{"compound": "LuInSe2", "space_group": "R3m", "system": "under biaxial strain of +0.5% in the (0001) plane", "method": "PBEsol", "lowest optical phonon at the zone centre (negative if imaginary) [cm⁻¹]": 45.43}
{"compound": "Ni3Sn", "space_group": "P6_3/mmc", "system": "under biaxial strain of +1.6% in the (0001) plane", "method": "PBEsol", "lowest optical phonon at the zone centre (negative if imaginary) [cm⁻¹]": 94.41}
{"compound": "MgNaAgSnS4", "space_group": "I-4", "system": "+1.6% uniaxial deformation along [001]", "method": "PBEsol", "lowest optical phonon at the zone centre (negative if imaginary) [cm⁻¹]": 48.48, "mean electronic relative permittivity": 5.631, "long-wavelength refractive index (mean over directions)": 2.373}
{"compound": "Sn2GeSTe2", "space_group": "P3m1", "system": "under an applied pressure of 2 GPa", "method": "r2SCAN", "lowest optical phonon at the zone centre (negative if imaginary) [cm⁻¹]": 53.30, "mean lattice thermal conductivity at 300 K [W/(m K)]": 1.017, "lattice thermal conductivity along the c axis at 300 K [W/(m K)]": 0.855, "mean lattice thermal conductivity at 300 K with a single isotope of each element [W/(m K)]": 1.020}
{"compound": "MgS", "space_group": "R3m", "method": "r2SCAN", "lowest optical phonon at the zone centre (negative if imaginary) [cm⁻¹]": 47.68, "mean electronic relative permittivity": 3.760, "long-wavelength refractive index (mean over directions)": 1.939, "birefringence (extraordinary less ordinary index)": 0.007, "experiment": "MgS (B1, Fm-3m): refractive index = 2.271 (at 589 nm); MgS (rock-salt, Fm-3m): electronic permittivity = 5.11"}
{"compound": "In2AlGaAs2Sb2", "space_group": "Pm", "system": "under biaxial strain of -3% in the (001) plane", "method": "PBEsol", "lowest optical phonon at the zone centre (negative if imaginary) [cm⁻¹]": 36.44}
{"compound": "WMoS3Te", "space_group": "P3m1", "system": "constrained to the WVS3Te lattice", "method": "r²SCAN+D3(BJ)", "lowest optical phonon at the zone centre (negative if imaginary) [cm⁻¹]": 32.97}
{"compound": "TiCo2P2", "space_group": "P-3m1", "method": "PBEsol", "lowest optical phonon at the zone centre (negative if imaginary) [cm⁻¹]": 180.9, "resistivity from phonons at 300 K (in the basal plane) [μΩ cm]": 32.95, "resistivity from phonons at 300 K (along c) [μΩ cm]": 25.48, "electron-phonon coupling constant λ": 0.417, "electrons' mean free path at 300 K [nm]": 4.225}
{"compound": "Hf2VTiN4", "space_group": "Pmm2", "method": "PBEsol", "lowest optical phonon at the zone centre (negative if imaginary) [cm⁻¹]": 124.4}
{"compound": "LaIrSn3", "space_group": "I4mm", "method": "r2SCAN", "lowest optical phonon at the zone centre (negative if imaginary) [cm⁻¹]": 62.45}
{"compound": "Ag3PSe4", "space_group": "Pmn2_1", "method": "PET-MAD-S 1.6 (machine-learned potential)", "lowest optical phonon at the zone centre (negative if imaginary) [cm⁻¹]": 23.47}
{"compound": "FeNiF6", "space_group": "R-3", "method": "PET-OMat-S (machine-learned potential)", "lowest optical phonon at the zone centre (negative if imaginary) [cm⁻¹]": 125.0}
{"compound": "cinnabar HgTe", "system": "under biaxial strain of -1% in the (11-20) plane", "method": "PBEsol", "lowest optical phonon at the zone centre (negative if imaginary) [cm⁻¹]": 23.16}
{"compound": "ZrTaSi", "space_group": "I4/mmm", "method": "r2SCAN", "lowest optical phonon at the zone centre (negative if imaginary) [cm⁻¹]": 136.8}
{"compound": "Co3Ni", "space_group": "Pm-3m", "system": "under an applied pressure of 1.5 GPa", "method": "MEAM (force field)", "lowest optical phonon at the zone centre (negative if imaginary) [cm⁻¹]": 210.8}
{"compound": "LaRhAu2", "space_group": "I4/mmm", "method": "PBEsol", "lowest optical phonon at the zone centre (negative if imaginary) [cm⁻¹]": 70.31}